Computed values

With optB86b-vdW on r2SCAN geometries, we obtain for a vanadium-for-nickel substitution in nickel monoaluminide (NiAl) in Pm-3m (rich limits from the elemental reference phases or the onset of spontaneous vacancy formation, neglecting secondary compound phases) (remark: not checked against measurements) a solution energy of V under Ni-rich conditions, relative to bulk V of 1.79 eV and a solution energy of V under Al-rich conditions, relative to bulk V of 0.73 eV.
With RPBE on r2SCAN geometries, we obtain for a chromium interstitial defect (Crᵢ) in zirconium carbide (ZrC) in Fm-3m (remark: not checked against measurements) a dissolution energy of Cr, referenced to bulk Cr of 5.88 eV.
Calculations on a lanthanum-for-silicon substitution (La_Si) in ruthenium monosilicide (RuSi) in Pm-3m with PBEsol on r2SCAN geometries (remark: not checked against measurements) yield a La impurity formation energy, referenced to bulk La and bulk Si of 3.21 eV.
Calculations on a lanthanum-for-palladium substitution (La_Pd) in palladium silicide (Pd₂Si) in P-62m (lowest-energy inequivalent site) with PBEsol on r2SCAN geometries (remark: not checked against measurements) yield a La impurity formation energy, referenced to bulk La and bulk Pd of 0.60 eV.
With r2SCAN, we obtain for an excess Sn atom in non-crystalline Si₄O₅N₂ (net charge +2, Fermi energy at midgap, cell average over ground-state sites) (remark: not checked against measurements; a learned potential made the glass) a dissolution energy relative to bulk Sn of 2.22 eV and an insertion energy relative to an isolated Sn atom of -0.90 eV.
Calculations on Co on Al's site in Ru2Al3 in I4/mmm (the lowest of the inequivalent sites, rich limits set by the pure elements or spontaneous vacancies, ignoring other compounds) with PBEsol on r2SCAN geometries (remark: not checked against measurements) yield a solution energy of Co under Ru-rich conditions, relative to bulk Co of 0.82 eV and a solution energy of Co under Al-rich conditions, relative to bulk Co of 1.94 eV.
With r2SCAN, we obtain for a zinc-for-vanadium substitution (Zn_V) in vanadium nitride (VN) in P-6m2 (rich limits from the elemental reference phases or the onset of spontaneous vacancy formation, neglecting secondary compound phases) (remark: not checked against measurements; a structure wasn't relaxed in its final electronic state) a solution energy of Zn under V-rich conditions, relative to bulk Zn of 4.77 eV and a solution energy of Zn under N-rich conditions, relative to bulk Zn of 2.06 eV.
With RPBE on r2SCAN geometries, we obtain for an indium-for-carbon substitution (In_C) in ditungsten carbide (W₂C) in P-31m (lowest-energy inequivalent site) (remark: not checked against measurements) an In impurity formation energy, referenced to bulk In and diamond of 7.56 eV.
With PBEsol on rescaled r2SCAN geometries, we obtain for one F atom captured by the Ta monovacancy in Ta₄N₅ in I4/m (F coordinated by 2 Ta and 3 N, vacancy formation energy included, F referenced to F₂ gas and removed Ta to elemental Ta) (remark: not checked against measurements) a solution energy E_sol excluding zero-point energy of 2.46 eV and a solution energy E_sol with r²SCAN ZPE of 2.50 eV.
With r2SCAN, we obtain for an excess Ru atom in non-crystalline La₂O₃ (net charge +2, Fermi energy at midgap, cell average over ground-state sites) (remark: not checked against measurements; a learned potential made the glass; the glass settled further in some cells) a dissolution energy relative to bulk Ru of 0.90 eV.
Calculations on one Cl atom captured by the Si monovacancy in trimolybdenum silicide (Mo₃Si) in Pm-3n (Cl coordinated by 12 Mo, vacancy formation energy included, Cl referenced to Cl₂ gas and removed Si to elemental Si) with PBEsol on rescaled r2SCAN geometries (remark: not checked against measurements) yield a solution energy E_sol excluding zero-point energy of 4.83 eV and a solution energy E_sol with r²SCAN ZPE of 4.84 eV.
Calculations on an interstitial Sr in PSG, P/Si = 0.125 (charge state 0, averaged over the lowest-energy site in each cell) with r2SCAN (remark: not checked against measurements; the glass is a bond-switching model) yield a dissolution energy relative to bulk Sr of -2.42 eV and an insertion energy relative to an isolated Sr atom of -4.25 eV.
Calculations on an antimony-for-tantalum substitution (Sb_Ta) in tantalum carbide (TaC) in Fm-3m (rich limits from the elemental reference phases or the onset of spontaneous vacancy formation, neglecting secondary compound phases) with RPBE on r2SCAN geometries (remark: not checked against measurements) yield a solution energy of Sb under Ta-rich conditions, relative to bulk Sb of 5.29 eV and a solution energy of Sb under C-rich conditions, relative to bulk Sb of 4.87 eV.
Calculations on a scandium-for-niobium substitution (Sc_Nb) in niobium disilicide (NbSi₂) in P6₂22 (rich limits from the elemental reference phases or the onset of spontaneous vacancy formation, neglecting secondary compound phases) with RPBE on r2SCAN geometries (remark: not checked against measurements) yield a solution energy of Sc under Nb-rich conditions, relative to bulk Sc of 0.53 eV and a solution energy of Sc under Si-rich conditions, relative to bulk Sc of -1.05 eV.
With RPBE on rescaled r2SCAN geometries, we obtain for S trapped at a vacancy of N in ZrN in Fm-3m (S next to 6 Zr, including the vacancy's formation, S taken from H2S with release of H2, removed N referred to the pure element) (remark: not checked against measurements) a solution energy E_sol excluding zero-point energy of 2.49 eV and a solution energy E_sol with r²SCAN ZPE of 2.43 eV.
Calculations on Li on Hf's site in HfC in Fm-3m with r2SCAN (remark: not checked against measurements) yield a Li impurity formation energy, referenced to bulk Li and bulk Hf of 6.30 eV.
Calculations on a tantalum-for-aluminum substitution (Ta_Al) in niobium trialuminide (NbAl₃) in I4/mmm (lowest-energy inequivalent site, rich limits bounded by the elemental phases or spontaneous vacancy formation, competing compounds not considered) with r2SCAN (remark: not checked against measurements) yield a solution energy of Ta under Nb-rich conditions, relative to bulk Ta of 0.72 eV and a solution energy of Ta under Al-rich conditions, relative to bulk Ta of 1.37 eV.
Calculations on a molybdenum-for-silicon substitution (Mo_Si) in trinickel silicide (Ni₃Si) in Pm-3m (rich limits from the elemental reference phases or the onset of spontaneous vacancy formation, neglecting secondary compound phases) with optB86b-vdW on r2SCAN geometries (remark: not checked against measurements) yield a solution energy of Mo under Ni-rich conditions, relative to bulk Mo of -0.01 eV and a solution energy of Mo under Si-rich conditions, relative to bulk Mo of 1.80 eV.
Calculations on one S atom captured by the O monovacancy in iridium oxide (IrO₂) in P4₂/mnm (3 Ir and 1 O around S, counting O vacancy formation relative to pure O, S supplied by H₂S with loss of H₂) with RPBE on rescaled r2SCAN geometries (remark: not checked against measurements) yield a solution energy E_sol excluding zero-point energy of 2.41 eV and a solution energy E_sol with r²SCAN ZPE of 2.37 eV.
Calculations on one triplet O2 molecule in amorphous silicon nitride with excess silicon and 13 at.% incorporated H (SiN:H, simulated as Si₅₂N₅₆H₁₆) (most stable site in a single supercell, center 2.46 Å from the nearest unperturbed host atom, shortest guest–host distance d(O–H) = 2.47 Å) with rev-vdW-DF2 on r2SCAN+rVV10 geometries (remark: not checked against measurements; the glass is a bond-switching model; the search can miss sites where the gas takes an electron or reacts) yield a binding energy of the dissolved species in the host (free gas as zero, negative if bound) of -0.12 eV.
Calculations on one HF molecule in amorphous SiOₓ with x = 1.5 (modelled as Si44O66) (at one cell's lowest site, centred 2.63 Å from the nearest atom of the undisturbed glass, closest contact H to O 1.70 Å) with r2SCAN+rVV10 (remark: not checked against measurements; the glass is a bond-switching model) yield a binding energy of the dissolved species in the host (free gas as zero, negative if bound) of -0.59 eV and a solution-energy zero-point correction ΔE_ZPE of 0.07 eV.
Calculations on hafnium at a substitutional site (Hf_W) in tungsten (W) in Pm-3n (lowest-energy inequivalent site) with r2SCAN (remark: not checked against measurements) yield a dissolution energy of Hf, referenced to bulk Hf of 0.11 eV.
With optB86b-vdW on r2SCAN geometries, we obtain for Au on N's site in Nb2N in P-31m (the lowest of the inequivalent sites, rich limits set by the pure elements or spontaneous vacancies, ignoring other compounds) (remark: not checked against measurements) a solution energy of Au under Nb-rich conditions, relative to bulk Au of 5.12 eV and a solution energy of Au under N-rich conditions, relative to bulk Au of 8.27 eV.
With r2SCAN+rVV10 on r2SCAN geometries, we obtain for normal-density amorphous SiO₂ prepared by bond switching with a single Mo interstitial (charge state 0, averaged over the lowest-energy site in each cell) (remark: not checked against measurements; the glass is a bond-switching model) a dissolution energy relative to bulk Mo of 4.71 eV and an insertion energy relative to an isolated Mo atom of -1.27 eV.